Simulation summary

* Hf4O32SnSr23 (space group Cmmm): DD-r2SCANH with spin-orbit coupling calculated bandgap energy 4.5 eV